- rhombohedral TlMgZnBO₃Br₂ (R3): SevenNet-l3i5 (machine-learned potential) elastic constant C44 5.96 GPa, Poisson's ratio (Hill average) 0.337, longitudinal speed of sound in a polycrystal 3.506 km/s, transverse speed of sound in a polycrystal 1.739 km/s, elastic Debye temperature 201.3 K
- tetragonal ZnCu₄S₄Te (I4̄): PBEsol energy of formation -0.28 eV per atom
- TaNb2Al9 (Fmmm): PBEsol density of states within about 0.4 eV of the Fermi level 0.170 states/eV per atom, shear modulus (Hill average) 110.5 GPa, Young's modulus (Hill average) 260.8 GPa, Poisson's ratio (Hill average) 0.179, longitudinal speed of sound in a polycrystal 7.240 km/s, transverse speed of sound in a polycrystal 4.526 km/s
- hexagonal YPdP (P6₃/mmc), +3% biaxial strain in the (0001) plane: PBEsol volume 18.8 Å³ per atom
- rhombohedral YCrF₆ (R3̄), -1.5% biaxial strain in the (0001) plane: PBEsol net moment 0.38 μB per atom
- monoclinic magnesium sesquicarbide (C2/m), +1.5% biaxial strain in the (100) plane: r2SCAN lowest optical phonon at the zone centre (negative if imaginary) 218.2 cm⁻¹
- Co3Cd2B2 (Cmmm): r²SCAN+rVV10 (remark: doubtful: it includes the strain energy of another functional's geometry) energy of formation 0.04 eV per atom
- rhombohedral NaZnCl₃ (R3̄), on the lattice of NaMnCl3: HSE06 lowest optical phonon at the zone centre (negative if imaginary) 57.53 cm⁻¹